{"formula": "HfMnAs2", "sg": "P-3m1", "case": "(10-10) surface", "xc": "r2SCAN", "work function φ [eV]": 4.97}
{"formula": "Mn2Cu2Sn3(0 0 1) surface", "sg": "Pnma", "xc": "r2SCAN", "work function φ [eV]": 4.45}
{"formula": "Hf4MoGe3", "sg": "I4/mcm", "case": "(321) surface", "xc": "r2SCAN", "work function φ [eV]": 4.04}
{"formula": "MnCoSb2(10-10) surface", "sg": "P-3m1", "xc": "r2SCAN", "work function φ [eV]": 4.72}
{"formula": "Pd6B(0 0 1) surface", "sg": "C2/c", "xc": "r2SCAN+rVV10", "work function φ [eV]": 5.10}
{"formula": "Ru3Zn(0 0 1) surface", "sg": "P21/m", "xc": "r2SCAN", "work function φ [eV]": 4.66}
{"formula": "Ca3SbO(1 1 0) surface", "sg": "Pm-3m", "xc": "r2SCAN+rVV10", "work function φ [eV]": 3.10}
{"formula": "Rh2SnAs", "sg": "P21", "case": "(10-1) surface", "xc": "r2SCAN+rVV10", "work function φ [eV]": 4.64}
{"formula": "fluorite-type PtGa2(3 3 1) surface", "xc": "r2SCAN", "work function φ [eV]": 4.58}
{"formula": "RhPt6Ge(1 5 1) surface", "sg": "Cmcm", "xc": "r2SCAN", "work function φ [eV]": 5.28}
{"formula": "Sc2PtGe6(0 6 1) surface", "sg": "Cmmm", "xc": "r2SCAN", "work function φ [eV]": 4.36}
{"formula": "Sc5Hf2Ta3Os10(1 1 6) surface", "sg": "I4/mmm", "xc": "r2SCAN", "work function φ [eV]": 4.07}